Calculated properties

cubic perovskite ZrPbO$_{3}$
functional: DFT-PBE
theoretical smallest valence-to-conduction band gap at the same k-point: 2.447 eV

tetragonal Nb$_{2}$SrLi$_{2}$O$_{7}$ (I4/mmm), +1% biaxial strain in the (001) plane
functional: DFT-r2SCAN
theoretical smallest valence-to-conduction band gap at the same k-point: 2.438 eV

orthorhombic TiSnPb$_{2}$O$_{6}$ (Pmm2)
functional: r²SCAN+rVV10
theoretical smallest valence-to-conduction band gap at the same k-point: 2.369 eV

rhombohedral PbSb$_{2}$Te$_{4}$ (R$\bar{3}$m), +1.5% biaxial strain in the (0001) plane
functional: DFT (LDA)
remark: doubtful: the gap is so narrow that the bands may be crossed or inverted
theoretical smallest valence-to-conduction band gap at the same k-point: 0.041 eV

zinc-blende InP (F-43m), +2.4% biaxial strain in the (001) plane
functional: DFT (LDA)
remark: doubtful: the gap is so narrow that the bands may be crossed or inverted
theoretical smallest valence-to-conduction band gap at the same k-point: 0.142 eV
experiment: unstrained InP (zinc blende, F-43m): band gap 1.34 eV (300 K)

AlIn3As4 (P-43m), +4.5% shear strain between [110] and [001]
functional: DFT-HSE06
remark: doubtful: the step to a band edge, which was taken from another method's bands, may not hold here
theoretical smallest valence-to-conduction band gap at the same k-point: 0.610 eV

monoclinic ordered Al$_{0.125}$Ga$_{0.875}$P$_{0.125}$As$_{0.875}$ (Cm)
functional: HSE06@PBE
theoretical smallest valence-to-conduction band gap at the same k-point: 1.134 eV

monoclinic Si$_{6}$Ge$_{5}$Sn (Cm), +1.5% shear strain between [010] and [100]
functional: GFN1-xTB (tight binding)
remark: doubtful: the gap is so narrow that the bands may be crossed or inverted
theoretical smallest valence-to-conduction band gap at the same k-point: 0.149 eV

trigonal Zn$_{2}$Hg$_{3}$MgS$_{6}$ (P3m1)
functional: HSE06@PBE
theoretical smallest valence-to-conduction band gap at the same k-point: 1.224 eV

sphalerite-type CdSe
functional: RPBE
theoretical smallest valence-to-conduction band gap at the same k-point: 0.567 eV
experiment: band gap 1.7 eV (sphalerite, 300 K, direct)

orthorhombic Nb$_{2}$Pd$_{3}$S$_{8}$ (Pbam), -1.5% biaxial strain in the (001) plane
functional: rev-vdW-DF2
theoretical smallest valence-to-conduction band gap at the same k-point: 0.885 eV

rhombohedral TiSrO$_{3}$ (R3m)
functional: GW (G₀W₀@PBE)
theoretical smallest valence-to-conduction band gap at the same k-point: 4.151 eV
experiment: TiSrO3 (Pm-3m): smallest direct gap 3.74 eV (photoelectrolysis quantum efficiency)

monoclinic Mo$_{2}$AlAgO$_{8}$ (P2), -4.5% biaxial strain in the (001) plane
functional: HSE06@PBE
theoretical smallest valence-to-conduction band gap at the same k-point: 2.253 eV

cubic Si$_{3}$N$_{4}$ (Fd$\bar{3}$m), on the lattice of Ge3N4
functional: RPBE
theoretical smallest valence-to-conduction band gap at the same k-point: 2.704 eV
experiment: unstrained Si3N4 (γ, spinel, Fd-3m): band gap 5.05 eV (direct)

wurtzite CuCl (P6$_{3}$mc), -2% uniaxial strain along [11-20]
functional: GLLB-SC
theoretical smallest valence-to-conduction band gap at the same k-point: 2.536 eV
experiment: unstrained CuCl (sphalerite, F-43m): band gap 3.4 eV (4.2 K, direct)

Na2YTe2F (Cmmm)
functional: HSE06@PBE
theoretical smallest valence-to-conduction band gap at the same k-point: 2.117 eV